Calculated properties

## Zr$_{2}$OsCo (space group R-3m, rhombohedral)
PET-OMat-S (machine-learned potential) results
remark: not the ground state
formation energy: -0.45 eV per atom

## LaAg$_{3}$O$_{4}$ (space group Pm-3n, cubic)
hybrid DFT (HSE06) results
formation energy: -0.96 eV per atom

## Nb$_{3}$PtS$_{6}$Se$_{2}$ (space group P3m1, trigonal)
hybrid DFT (HSE06) results
remark: doubtful: it includes the strain energy of another functional's geometry
formation energy: -0.89 eV per atom

## Ni3Fe4 (space group I4/mmm)
mBEEF results
remark: doubtful: it includes the strain energy of another functional's geometry
formation energy: -0.03 eV per atom

## ZnB₂GeN₄ (space group I4̄2m)
PET-OMat-S (machine-learned potential) results
formation energy: -0.40 eV per atom

## LuN$_{2}$ (space group Fm-3m, cubic)
DFT (PBEsol) results
formation energy: 0.13 eV per atom

## VSi2C3 (space group Cmc21), Cmc21 order with 44% unlike pairs
optB86b-vdW results
remark: doubtful: it includes the strain energy of another functional's geometry
formation energy: -0.01 eV per atom

## Pb$_{4}$CdTe$_{5}$ (space group I4/mmm, tetragonal)
AM05 results
formation energy: -0.34 eV per atom